DFT results

Formula; Method; Mean Bader basin volume V_Bader of Mo [Å³]
body-centered cubic Mo; r2SCAN; 15.6